WO3 (amorphous), reaction W-O + H2O → W-OH + H-O of one molecule with one W-O bond, at one 2.06 Å bond picked for a low transition state, with the attacked W bonded to 6 O, and the leaving O to 2 W at an angle of 105° to the bond, in the product by r2SCAN+rVV10 (remark: a learned potential made the glass; other bonds change too; its cells are open ones, with large voids; the molecule falls apart with no barrier) => partial charge of the attacked tungsten from Bader analysis 3.00 e, Bader charge on the leaving O atom -1.09 e, q_Bader(O of the molecule) -1.20 e, net Bader charge on the transferring H 0.69 e